Calculated properties

Within r2SCAN, alpha-quartz BeF$_{2}$ is found to have a compression modulus of 24 GPa. When BeF2 (amorphous) is measured, the bulk modulus is 19 GPa (adiabatic).

Within r2SCAN, NaLiZnP2O7 (P21/c) is found to have a compression modulus of 55 GPa.